DFT (r2SCAN) gives the neutral point defect Fe(Li) in FeLiP (P4/nmm) (24-atom cell, from the pure elements) (remark: doubtful: it includes the strain energy of another functional's geometry) a formation energy of 1.32 eV.